Computed values

## VRu3Si2 (vanadium ruthenium silicide) (Cmcm, no. 63), element: Ru
r2SCAN, calibrated results
chemical isomer shift δ for ⁹⁹Ru: -0.37 mm/s